First-principles data

* ionizing electron–RuCl(CO)4 collision producing RuCl(CO)3 + CO⁺ + 2e in the gas phase: ωB97M-V//ωB97X-D3(BJ) (remark: not checked against measurements) Eth (thermochemical, 0 K) 15.10 eV
* the gas-phase dissociative electron attachment e⁻ + MnCl(CO)5 → Mn(CO)5⁻ + Cl: r2SCAN-D4//ωB97X-D3(BJ) (remark: not checked against measurements; the double hybrid and the other functionals disagree) Eth (thermochemical, 0 K) 0.29 eV
* the gas-phase dissociative electron attachment e⁻ + MoH2F3 → MoHF3⁻ + H: ωB97M-V//ωB97X-D3(BJ) (remark: not checked against measurements) Eth (thermochemical, 0 K) 0.23 eV
* reaction TiCl3(OSiH3)(g) + e⁻ → TiCl2(OSiH3)⁻(g) + Cl(g): ωB97M-V//ωB97X-D3(BJ) (remark: not checked against measurements; unsure, as CCSD(T) disagrees) Eth (thermochemical, 0 K) 2.02 eV
* the gas-phase dissociative electron attachment e⁻ + SiMeF2 → SiF2⁻ + CH3: B2GP-PLYP-D3(BJ)//ωB97X-D3(BJ) (remark: not checked against measurements) Eth (thermochemical, 0 K) 1.52 eV
* gas-phase dissociative ionization e⁻ + ZrF4(NCMe) → ZrF4 + MeCN⁺ + 2 e⁻, NCMe: acetonitrile: PBE0-D3(BJ)//ωB97X-D3(BJ) (remark: not checked against measurements) Eth (thermochemical, 0 K) 12.51 eV
* the gas-phase dissociative ionization e⁻ + SnCl2(SMe2) → SnCl(SMe2)⁺ + Cl + 2 e⁻: r2SCAN-D4//ωB97X-D3(BJ) (remark: not checked against measurements) Eth (thermochemical, 0 K) 10.27 eV
* gas-phase dissociative electron attachment e⁻ + C6H5F → C6H4F⁻ (SMILES Fc1[c]cccc1) + H, parent molecule: fluorobenzene: r2SCAN-D4//ωB97X-D3(BJ) (remark: not checked against measurements) Eth (thermochemical, 0 K) 3.16 eV
* the gas-phase dissociative ionization e⁻ + ReO2Br → ReOBr + O⁺ + 2 e⁻: r2SCAN-D4//ωB97X-D3(BJ) (remark: not checked against measurements) Eth (thermochemical, 0 K) 20.72 eV
* gas-phase electron-impact dissociative ionization Ir(SiH3)(CO)2 + e⁻ → Ir(SiH3)(CO)⁺ (rearranged) + CO + 2e⁻: B2GP-PLYP-D3(BJ)//ωB97X-D3(BJ) (remark: not checked against measurements) Eth (thermochemical, 0 K) 9.92 eV
* the gas-phase dissociative ionization e⁻ + RuH2(PF3)4 → RuH2(PF3)3⁺ (rearranged) + PF3 + 2 e⁻: ωB97M-V//ωB97X-D3(BJ) (remark: not checked against measurements) Eth (thermochemical, 0 K) 9.93 eV
* the gas-phase dissociative ionization e⁻ + GaH2(NH3) → GaH(NH3)⁺ + H + 2 e⁻: r2SCAN-D4//ωB97X-D3(BJ) (remark: not checked against measurements) Eth (thermochemical, 0 K) 9.00 eV
* gas-phase dissociative electron attachment e⁻ + Pd(allyl)H → PdH⁻ + allyl: B2GP-PLYP-D3(BJ)//ωB97X-D3(BJ) (remark: not checked against measurements) Eth (thermochemical, 0 K) 1.05 eV
* the gas-phase dissociative electron attachment e⁻ + CF2BrI → CF2I⁻ + Br: B2GP-PLYP-D3(BJ)//ωB97X-D3(BJ) (remark: not checked against measurements) Eth (thermochemical, 0 K) 0.23 eV
* reaction BaH2(g) + e⁻ → BaH⁻(g) + H(g): PBE0-D3(BJ)//ωB97X-D3(BJ) (remark: not checked against measurements) Eth (thermochemical, 0 K) 1.61 eV
* reaction GaF2Cl(g) + e⁻ → GaF2⁻(g) + Cl(g): r2SCAN-D4//ωB97X-D3(BJ) (remark: not checked against measurements) Eth (thermochemical, 0 K) 1.30 eV